Simulation summary

formula, space group, system, method, remark, result
Ta3Ru, Pm-3n, -, r²SCAN, -, density 15.80 g/cm³; mean distance to the nearest neighbour 2.643 Å; lattice constant a 5.135 Å; mean distance from the Ta site to its 14 nearest neighbours 2.984 Å
Ba2CdF6, P-3m1, -, mBEEF, doubtful, hole mass (harmonic mean over directions) 2.441 m_e
SrMgAl4, Cmmm, -, HISS, -, density of states within about 0.4 eV of the Fermi level 0.385 states/eV per atom
MgCdSnSeS2, Cm, -, HSE, -, formation energy -0.8 eV/atom
Zr3SeTe5, P3m1, (0001) plane strained biaxially by -0.8%, HSE06+D3(BJ), -, "density of states within about 0.2 eV of the Fermi level 0.204 states/eV per atom; energy relative to the unstrained cell 1.327 meV/atom; mean in-plane stress, positive in tension -0.813 GPa"
Cs5AgCl4, I4/mmm, +0.8% uniaxial strain along [001], r²SCAN, -, lowest optical phonon at the zone centre (negative if imaginary) 15.37 cm⁻¹
ZrAu6Al, P4/mmm, -, HSE, -, computed band gap 0.0 eV
ordered Mg0.6Cd0.4O, R-3m, -, GGA-PBEsol, without LO-TO splitting, highest zone-center phonon 594 cm-1
MgCdZn2S4, I-4, -, r2SCAN+D3(BJ), -, electron effective mass 0.21 m_e
K2MgTiTe4, I-42m, -, PET-OMAD-S (machine-learned potential), without LO-TO splitting, highest zone-center phonon 287 cm-1
PbHgS2, Amm2, -, vdW-DF-C09, without LO-TO splitting, highest zone-center phonon 260 cm-1
SrNiSn2Si, I4mm, -, MS1, -, volume 22 Å³/atom